Computed values

| Crystal | Space group | Case | Theory | Remark | Result |
|---|---|---|---|---|---|
| ZrBaN<sub>2</sub>O<sub>8</sub> | P-3m1 | - | r2SCAN | doubtful | harmonic mean of the directional hole effective masses 2.610 m0 |
| AlCuSe<sub>2</sub> | P4<sub>2</sub>/m | (001)-plane biaxial strain: +2.25% | SOGGA | - | strain energy 2.185 meV atom⁻¹; mean in-plane normal stress in the tension-positive convention 0.667 GPa |